Calculated properties

Q: What does DFT-r2SCAN give for Sr2MgWO6 (I4/m) (+2% biaxial strain in the (001) plane, other dimensions held)?
A: The energy relative to the unstrained cell is 9.459 meV/atom and the mean in-plane stress, positive in tension is 5.806 GPa.

Task: estimate the GFN1-xTB (tight binding) result for wurtzite GaP (P63mc) (-1.5% biaxial strain in the (0001) plane).
Answer: energy relative to the unstrained cell 5.204 meV/atom and mean in-plane stress, positive in tension -2.526 GPa

Task: estimate the DFT-PBEsol result for barium lead titanium oxide (BaPbTi₂O₆) (Pmm2) (-1.5% biaxial strain in the (001) plane).
Answer: energy relative to the unstrained cell 3.912 meV/atom and mean in-plane stress, positive in tension -3.144 GPa

Q: What does SevenNet-l3i5 (machine-learned potential) give for RhCo₃ intermetallic (P2₁/m) (-4.5% biaxial strain in the (100) plane, other dimensions held)?
A: The energy relative to the unstrained cell is 79.65 meV/atom and the mean in-plane stress, positive in tension is -26.39 GPa.

Task: estimate the PET-OMAD-S (machine-learned potential) result for ordered CsTlBr₀.₅Cl₂.₅ (I4mm) (-2.4% uniaxial strain along [100]).
Answer: energy relative to the unstrained cell 0.816 meV/atom and uniaxial stress, positive in tension -0.310 GPa

Q: What does DFT-PBE give for wurtzite CdS (P63mc) (+1% biaxial strain in the (0001) plane)?
A: The energy relative to the unstrained cell is 1.427 meV/atom and the mean in-plane stress, positive in tension is 0.904 GPa.

Q: What does SevenNet-0 (machine-learned potential) give for Nb₃W₃C₂N₄ (Cm) (+2.25% biaxial strain in the (001) plane, other dimensions held)?
A: The energy relative to the unstrained cell is 19.02 meV/atom and the mean in-plane stress, positive in tension is 12.17 GPa.

Q: What does AM05 give for ordered Hg₀.₆Zn₀.₂Cd₀.₂Se₀.₂Te₀.₈ (Cm) (+2.4% biaxial strain in the (010) plane, other dimensions held)?
A: The energy relative to the unstrained cell is 11.36 meV/atom and the mean in-plane stress, positive in tension is 2.202 GPa.

Q: What does CHGNet 0.3.0 (machine-learned potential) give for ordered Ta₀.₅Nb₀.₅Mo₀.₅W₀.₅N₂ (Pmm2) (+1.5% shear strain between [100] and [010])?
A: The energy relative to the unstrained cell is 0.494 meV/atom and the shear stress is 0.962 GPa.

Q: What does PET-OMat-S (machine-learned potential) give for magnesium zinc oxide (MgZn₂O₃) (Cm) (+1.6% biaxial strain in the (001) plane)?
A: The energy relative to the unstrained cell is 3.997 meV/atom and the mean in-plane stress, positive in tension is 3.115 GPa.

Q: What does DFT-r2SCAN give for BaSrHfSnO₆ (Pmmm) (+1.6% uniaxial strain along [010])?
A: The energy relative to the unstrained cell is 2.800 meV/atom and the uniaxial stress, positive in tension is 3.987 GPa.

Q: What does PET-MAD-S 1.6 (machine-learned potential) give for ordered YAlGe₀.₇₅Si₀.₂₅ (Amm2) (+2% biaxial strain in the (001) plane)?
A: The energy relative to the unstrained cell is 8.368 meV/atom and the mean in-plane stress, positive in tension is 3.248 GPa.

Q: What does PET-OMat-S+D3(BJ) (machine-learned potential) give for defect chalcopyrite CdGa₂Se₄ (I4̄) (-1% biaxial strain in the (001) plane)?
A: The energy relative to the unstrained cell is 0.673 meV/atom and the mean in-plane stress, positive in tension is -0.430 GPa.

Task: estimate the DFT-r2SCAN result for ZrNbCN (P4mm) (+3% uniaxial strain along [001]) (remark: doubtful).
Answer: energy relative to the unstrained cell 15.27 meV/atom

Q: What does DFT-PBEsol give for ordered Ge₀.₇Si₀.₃ (R3m) (+4.5% uniaxial strain along [0001])?
A: The energy relative to the unstrained cell is 20.10 meV/atom and the uniaxial stress, positive in tension is 6.156 GPa.

Task: estimate the DFT-PBEsol result for ordered Sn₀.₅Ge₀.₅O₂ (Cmmm) (+1% biaxial strain in the (001) plane, other dimensions held).
Answer: energy relative to the unstrained cell 2.505 meV/atom and mean in-plane stress, positive in tension 4.113 GPa

Q: What does DFT-PBEsol give for ordered Cd₀.₄Hg₀.₆Se₀.₄Te₀.₆ (Imm2) (-1.5% biaxial strain in the (001) plane)?
A: The energy relative to the unstrained cell is 1.954 meV/atom and the mean in-plane stress, positive in tension is -0.631 GPa.

Q: What does GFN1-xTB (tight binding) give for SiGe (Cm) (-0.8% biaxial strain in the (001) plane)?
A: The energy relative to the unstrained cell is 1.502 meV/atom and the mean in-plane stress, positive in tension is -1.314 GPa.

Q: What does PET-MAD-S 1.6 (machine-learned potential) give for Sc2InGa2N5 (R-3m) (+1.5% biaxial strain in the (0001) plane)?
A: The energy relative to the unstrained cell is 7.460 meV/atom and the mean in-plane stress, positive in tension is 7.198 GPa.

Task: estimate the MACE-MPA-0 (machine-learned potential) result for Mg₂AsI (R3m) (+3% uniaxial strain along [11-20]).
Answer: energy relative to the unstrained cell 3.560 meV/atom and uniaxial stress, positive in tension 1.173 GPa

Q: What does PET-OMat-S (machine-learned potential) give for Ta3W2C5 (C2/m) (-4.5% biaxial strain in the (001) plane, other dimensions held)?
A: The energy relative to the unstrained cell is 121.0 meV/atom and the mean in-plane stress, positive in tension is -44.88 GPa.

Q: What does DFT-r2SCAN give for BN (F-43m) (-1.2% uniaxial strain along [110])?
A: The energy relative to the unstrained cell is 2.527 meV/atom and the uniaxial stress, positive in tension is -11.60 GPa.

Task: estimate the DFT-r2SCAN result for ordered NbAs₀.₅P₀.₅ (Cc) (-1.6% biaxial strain in the (001) plane).
Answer: energy relative to the unstrained cell 10.03 meV/atom and mean in-plane stress, positive in tension -5.657 GPa

Task: estimate the vdW-DF2 result for a 2D sheet of WSeTe (+6% uniaxial strain along a shortest lattice vector, other dimensions held).
Answer: energy relative to the unstrained cell 26.94 meV/atom and uniaxial stress, positive in tension 3.724 N/m

Task: estimate the PET-OMAD-S (machine-learned potential) result for PbBi (C2/m) (-1% uniaxial strain along [100]) (remark: doubtful: it relaxed to a cell whose proportions differ from the given one's by over 8%).
Answer: energy relative to the unstrained cell 0.220 meV/atom and uniaxial stress, positive in tension -0.216 GPa

Task: estimate the DFT-PBEsol result for ordered Li₄Si₀.₅Ge₀.₅O₄ (Amm2) (-1.6% uniaxial strain along [010]).
Answer: energy relative to the unstrained cell 1.231 meV/atom and uniaxial stress, positive in tension -2.330 GPa

Q: What does CHGNet 0.3.0 (machine-learned potential) give for B1 MgO (+3% biaxial strain in the (001) plane)?
A: The energy relative to the unstrained cell is 12.23 meV/atom and the mean in-plane stress, positive in tension is 6.550 GPa.

Q: What does PET-OMat-S (machine-learned potential) give for TaW2Mo2 (Fmm2) (+0.75% shear strain between [001] and [100])?
A: The energy relative to the unstrained cell is 0.296 meV/atom and the shear stress is 0.760 GPa.

Task: estimate the rev-vdW-DF2 result for tin bromide (SnBr₄) (P2₁/c) (+2.25% shear strain between [010] and [001]).
Answer: energy relative to the unstrained cell 0.264 meV/atom and shear stress 0.102 GPa

Task: estimate the PET-OMat-S (machine-learned potential) result for zinc-blende InP (F4̄3m) (+2% biaxial strain in the (001) plane, other dimensions held).
Answer: energy relative to the unstrained cell 8.122 meV/atom and mean in-plane stress, positive in tension 2.354 GPa

Task: estimate the PET-OMat-S (machine-learned potential) result for BaCu3O4 (Cmmm) (+3% biaxial strain in the (001) plane).
Answer: energy relative to the unstrained cell 24.76 meV/atom and mean in-plane stress, positive in tension 8.143 GPa

Q: What does DFT-PBE give for ordered Si₁.₅Ge₁.₅N₄ (Pm) (-1.5% biaxial strain in the (001) plane) (remark: doubtful: it includes the strain energy of another functional's geometry)?
A: The energy relative to the unstrained cell is 13.79 meV/atom.